First-principles data

Calculations on a C atom (bonded to O and Co) of intact adsorbed CoCp(CO)2 on pristine GaN(10-10) (at a coverage of 1.01/nm²) with PBEsol ΔSCF on r²SCAN+rVV10 geometries (remark: its lab check passed, but had no case like this; less sure, as electrons probably drifted into a level that the hole pulls down) yield a core-level C 1s binding energy (from the vacuum level of the adsorbate-free surface, calibrated to one measured line) of 291.90 eV. Calculations on a C atom (bonded to 2 H and 2 C; C-C 1.49 to 1.53 Å) of intact adsorbed Ru(EtCp)2 on bare β-Si3N4(0001) (coverage 0.67 per nm²) with r²SCAN ΔSCF on r²SCAN+rVV10 geometries (remark: its lab check passed, but had no case like this; the surface is metastable, as it has a lower form; partly dissociated, with a bond stretched by over 18%) yield a core-level C 1s binding energy (from the vacuum level of the adsorbate-free surface, calibrated to one measured line) of 290.77 eV. With HSE06 ΔSCF on r²SCAN+rVV10 geometries, we obtain for a C atom (bonded to H, C and 2 Co, and to Al of the surface) of intact adsorbed dicobalt hexacarbonyl tert-butylacetylene on bare α-Al2O3(0001) (coverage 0.73 per nm²) (remark: its lab check passed, but had no case like this; a bond of the surface opens) a core-level C 1s binding energy (from the vacuum level of the adsorbate-free surface, calibrated to one measured line) of 290.28 eV. With PBEsol ΔSCF on r²SCAN+rVV10 geometries, we obtain for a C atom (bonded to 3 H and N; one of 4 alike) of intact adsorbed Zr(NEtMe)4 on bare Cu(111) surface (at a coverage of 0.67/nm²) (remark: its lab check passed, but had no case like this) a core-level C 1s binding energy (from the Fermi level, calibrated to one measured line) of 285.21 eV. Calculations on a C atom (in C5H5Mg; bonded to H, 2 C and Mg; one of 5 alike) of the adsorbed product of the step O-H* + MgCp2 → O-Mg(C5H5)* + CpH on hydroxylated anatase TiO2(001), with 4.7 terminal OH per nm² (coverage 0.78 per nm²) with HSE06 ΔSCF on r²SCAN+rVV10 geometries (remark: its lab check passed, but had no case like this; the real surface's full reconstruction is left out; the product may have lower forms) yield a core-level C 1s binding energy (from the vacuum level of the adsorbate-free surface, calibrated to one measured line) of 288.74 eV. With HSE06 ΔSCF on r²SCAN+rVV10 geometries, we obtain for a C atom (bonded to 2 H and 2 C; one of 2 alike) of intact adsorbed Ru(EtCp)2 on bare Ge(100), with buckled dimers (p(2×2)) (coverage 0.78 per nm²) (remark: its lab check passed, but had no case like this; partly dissociated, with a bond stretched by over 18%) a core-level C 1s binding energy (from the vacuum level of the adsorbate-free surface, calibrated to one measured line) of 290.13 eV. Calculations on a C atom (bonded to 3 H and C) of intact adsorbed BuSH on bare W(110) surface (at a coverage of 0.88/nm²) with r²SCAN ΔSCF on r²SCAN+rVV10 geometries (remark: its lab check passed, but had no case like this; at best metastable, as a reacted form is lower; the hole is probably overscreened in this small cell) yield a core-level C 1s binding energy (from the Fermi level, calibrated to one measured line) of 284.95 eV. With HSE06 ΔSCF on r²SCAN+rVV10 geometries, we obtain for a C atom (in C4F6; bonded to 2 F and C, and to Si of the surface) of reacted hexafluorobutadiene (inserted into a surface Ge-Si bond) on Si$_{0.5}$Ge$_{0.5}$(100) slab with one Si-bound OH and one Ge-bound H per dimer, alternating between the two sides of the row (at a coverage of 0.82/nm²) (remark: its lab check passed, but had no case like this; one random arrangement of the alloy; other products may be lower) a core-level C 1s binding energy (from the vacuum level of the adsorbate-free surface, calibrated to one measured line) of 293.33 eV. With PBEsol ΔSCF on r²SCAN+rVV10 geometries, we obtain for a C atom (bonded to 2 H, C and Si) of intact adsorbed (3-aminopropyl)triethoxysilane on bare Mo(110) surface (at a coverage of 0.65/nm²) (remark: its lab check passed, but had no case like this) a core-level C 1s binding energy (from the Fermi level, calibrated to one measured line) of 284.85 eV. With r²SCAN ΔSCF on r²SCAN+rVV10 geometries, we obtain for a C atom (in C4H12NO3Si; bonded to 2 H, N and C) of the adsorbed product of the step O-SiH2(NEt2)* + O3 → O-SiH2(NEtCHMe-OOOH)* (earlier: SiH2(NEt2)2 binds at O-H and loses NEt2 as HNEt2) on α-cristobalite SiO$_{2}$ (101) with silanol number α$_{OH}$ = 4.9 nm⁻² (single silanols) (at a coverage of 0.61/nm²) (remark: its lab check passed, but had no case like this; the product may have lower forms) a core-level C 1s binding energy (from the vacuum level of the adsorbate-free surface, calibrated to one measured line) of 291.40 eV. With PBEsol ΔSCF on r²SCAN+rVV10 geometries, we obtain for a C atom (bonded to 3 H and N; C-N 1.48 Å; one of 2 alike) of intact adsorbed AlH3(NMe3) on O-covered Ir(111) (0.25 ML, fcc sites, 2×2) (at a coverage of 0.98/nm²) (remark: its lab check passed, but had no case like this; at best metastable, as a reacted form is lower) a core-level C 1s binding energy (from the Fermi level, calibrated to one measured line) of 284.86 eV. With r²SCAN ΔSCF on r²SCAN+rVV10 geometries, we obtain for a C atom (in C3H7O; bonded to H, O and 2 C) of the adsorbed product of the step Ti(OiPr)4 → Ti(OiPr)3* + OiPr* on bare (10-10) facet of hexagonal wurtzite ZnO (at a coverage of 0.75/nm²) (remark: its lab check passed, but had no case like this; the product may have lower forms) a core-level C 1s binding energy (from the vacuum level of the adsorbate-free surface, calibrated to one measured line) of 290.89 eV.